{"formula": "second TS of hydrolytic In–As bond scission by H2O in aqueous In(OH)2(H2O)-AsH2 (a molecular model of InAs)", "case": "1 further explicit water, in pure water, hydrolysis; at this point: In-As breaks", "xc": "ωB97M-V/SMD//B3LYP-D4", "WBI(In–As_leaving)": 0.19, "IAO atomic charge at the In centre [e]": 1.52, "partial charge on the leaving arsenic from intrinsic atomic orbital analysis [e]": 0.18}
{"formula": "INT-2 in the H2O2-driven aqueous oxidation of the In-As bond of In(OH)2(H2O)-AsH2 representing InAs", "case": "1 further explicit water, etchant at 1 mol/L, multistep oxidation; at this point: with the bond whole and a new group other than water on the metal after the oxidant has split", "xc": "ωB97M-V/SMD//B3LYP-D4", "WBI(In–As_leaving)": 0.52, "IAO atomic charge at the In centre [e]": 1.45, "partial charge on the leaving arsenic from intrinsic atomic orbital analysis [e]": 0.77}